Task: estimate the SCAN+rVV10 result for bismuth replacing silicon (Bi_Si) in monoclinic Pt3Si (1 in 8).
Answer: density of electronic states g(E) within roughly 0.4 eV on either side of the Fermi level 0.356 states/eV per atom

Task: estimate the r2SCAN+rVV10 result for Ti3Ru in #63.
Answer: density of electronic states g(E) within roughly 0.4 eV on either side of the Fermi level 0.935 states/eV per atom

Task: estimate the r2SCAN result for SrPt4In in #216.
Answer: density of electronic states g(E) within roughly 0.4 eV on either side of the Fermi level 0.374 states/eV per atom

Q: What does PBEsol give for HfTa3C2 in #12?
A: The density of electronic states g(E) within roughly 0.4 eV on either side of the Fermi level is 0.513 states/eV per atom.

Q: What does PBEsol give for copper replacing zinc (Cu_Zn) (site 2 of 3) in Ba2Au3Zn4Sn in #21 (1 in 12)?
A: The density of electronic states g(E) within roughly 0.4 eV on either side of the Fermi level is 0.480 states/eV per atom.

Task: estimate the PBEsol result for Sr5Al5Sn in P-6m2 (remark: doubtful).
Answer: density of electronic states g(E) within roughly 0.4 eV on either side of the Fermi level 0.415 states/eV per atom

Task: estimate the r2SCAN+SOC result for Hg substituting for Zn (site 2 of 3) in Sr2Zn4In3Ge in C222 (1 in 12).
Answer: density of electronic states g(E) within roughly 0.4 eV on either side of the Fermi level 0.341 states/eV per atom

Q: What does HSE12s give for CaMg26Sc18Ru9 in #123?
A: The density of electronic states g(E) within roughly 0.4 eV on either side of the Fermi level is 0.357 states/eV per atom.

Q: What does r2SCAN+SOC give for Sr2AgGa3Al4 in #115 (remark: doubtful)?
A: The density of electronic states g(E) within roughly 0.4 eV on either side of the Fermi level is 0.239 states/eV per atom.

Task: estimate the HSE06 result for BaSrPt2Al3 in #8.
Answer: density of electronic states g(E) within roughly 0.4 eV on either side of the Fermi level 0.375 states/eV per atom, shear modulus (VRH average) 34.47 GPa, Young's modulus (Voigt–Reuss–Hill average) 88.55 GPa, maximum zone-centre vibrational frequency of the computational cell 328.7 cm^-1, Sr2Pt2Al3–Ba2Pt2Al3 mixing energy (C2/m endmembers as reference) 10.99 meV per atom and Voigt-Reuss-Hill Poisson ratio ν_VRH 0.284

Q: What does r2SCAN give for tungsten replacing tantalum (W_Ta) (next to 2 Nb, 8 Ta and 4 V) in Ta3NbV in #12 (8.33% W) (remark: doubtful: the k-mesh, or the interpolation on it, may be too coarse)?
A: The density of electronic states g(E) within roughly 0.4 eV on either side of the Fermi level is 1.284 states/eV per atom.

Task: estimate the rev-vdW-DF2 result for Pt3Sn2 in #63.
Answer: density of electronic states g(E) within roughly 0.4 eV on either side of the Fermi level 0.396 states/eV per atom

Q: What does r2SCAN+rVV10 give for a neutral nitrogen-site vacancy (V_N) in Ni6In2N in #225 (36-atom cell) (remark: doubtful: the average over energy may be far from the value at the Fermi level itself, and can even change the other way)?
A: The density of electronic states g(E) within roughly 0.4 eV on either side of the Fermi level is 0.587 states/eV per atom.

Q: What does PBEsol give for arsenic replacing sulfur (As_S) in Cu3SbS4 in #215 (25% As)?
A: The density of electronic states g(E) within roughly 0.4 eV on either side of the Fermi level is 0.428 states/eV per atom.

Task: estimate the rVV10 result for SrPdZnGe2 in #119.
Answer: density of electronic states g(E) within roughly 0.4 eV on either side of the Fermi level 0.342 states/eV per atom

Task: estimate the PBEsol result for scandium replacing lanthanum (Sc_La) in rhombohedral perovskite LaCuO3 (1 in 8).
Answer: density of electronic states g(E) within roughly 0.4 eV on either side of the Fermi level 0.278 states/eV per atom